When double-layer WSSe with AbA BcB stacking order and S-terminated outer surfaces (planes S, W, Se, Se, W, S) (at 8 GPa vertical pressure, sites listed from the bottom up, capitals for anions) is calculated with DFT-LDA (remark: not checked against measurements), the valence band edge referenced to the upper vacuum level is -5.571 eV and the conduction band minimum relative to the top vacuum level is -4.520 eV.

When an O atom (bonded to 2 In and 1 Ga; 3.44 Å from the defect) at an O vacancy (charge +2; the missing O was bonded to 1 In, 1 Ga and 1 Zn; nearest metals Ga at 2.2 Å, In at 2.5 Å, Zn at 2.6 Å, In at 3.1 Å and Ga at 3.5 Å) in amorphous indium gallium zinc oxide with an atomic ratio of In:Ga:Zn = 3:2:1 is calculated with LAK on r²SCAN geometries (remark: such values missed their lab check; a learned potential made the glass), the ¹⁷O C_Q is 4.49 MHz.

When the magnesium–magnesium complex (Mg_Si–Mg_Si) in 4H-SiC (hk configuration on the Si sublattice, M = 3 μB (q = -1) and 2 μB (q = -2), metastable geometry in the -2 charge state) is calculated with DD-r²SCAN (remark: the spin is unsure; the pair isn't bound at some charges; such values missed their lab check), the reorganization energy in charge state -1, from the optimized geometry of charge state -2 is 0.36 eV, the Huang–Rhys factor on the q = -1 potential energy surface, starting from the q = -2 structure is 5.1, the energy of the effective phonon mode at charge -1, 1D configuration coordinate for the -1/-2 transition is 62 meV, the reorganization energy in charge state -2, from the optimized geometry of charge state -1 is 0.44 eV, the Huang–Rhys factor on the q = -2 potential energy surface, starting from the q = -1 structure is 5.9 and the energy of the effective phonon mode at charge -2, 1D configuration coordinate for the -1/-2 transition is 68 meV.

When the reaction Sn-O + NH3 → Sn-NH2 + H-O of one molecule with one Sn-O bond in non-crystalline ZnSnO3 (at a representative 2.06 Å Sn–O bond, with the attacked Sn coordinated by 6 O, and the leaving O by 2 Zn and 2 Sn at 91°, 98° and 104° to that bond) is calculated with r²SCAN on r²SCAN+rVV10 geometries (remark: barely checked against measurements; a learned potential made the glass; other bonds change too; probably about 0.2 eV too low, to judge by coupled cluster on molecules; the search is unsure in glasses with a metal; includes the molecule's move from another atom, where it may react more easily; the attacked bond doesn't fully break), the barrier to reaction from the molecule's energetically most favourable state beside the bond is 0.73 eV.

When the phosphorus–phosphorus complex (P_In–P_In) in InP (charge +1, spin 1/2, about C1 symmetry, nucleus: P with 4 In at 2.56 to 2.59 Å, 4.21 Å from the atom with the most spin) is calculated with DD-PBE0 on HSE06 geometries (remark: this charge is never the stable one; the isotropic part lacks core polarization), the isotropic ³¹P hyperfine coupling constant is 97.7 MHz and the b(³¹P) (A∥ = a + 2b) is 7.81 MHz.

We ran RPBE on O migration along the Σ9 (221)[1-10] symmetric tilt GB of bcc Mo (remark: the same calculation in r2SCAN missed its lab check) and found that its ΔE for moving the solute from its most stable bulk Mo site to the segregation site (negative = downhill) is -2.60 eV.

When Cu substituting for Si at the coincidence interface of tetragonal MoSi2(110) with O-terminated α-quartz SiO2(0001) (one solute atom per 1.59 nm², matched at 9:7 surface cells, rotated by 19°, SiO2 strained by 4.4% and 4%) is calculated with r2SCAN meta-GGA (remark: not checked against measurements; an idealized interface, with no sites tried inside the SiO2; the partner has distorted), the minimum segregation energy over all sites, relative to a substitutional site in bulk MoSi2 (negative if bound) is -0.65 eV.

We ran ωB97X-D3(BJ) on the reactant complex of the gas-phase protolysis Ta(CH3)3(OH)Cl + H2O → Ta(CH3)3(OH)2 + HCl (singlet) and found that its H–Cl separation for the bond created by the reaction is 3.13 angstrom and its Mayer bond order of the new H–Cl bond made by the reaction is 0.00.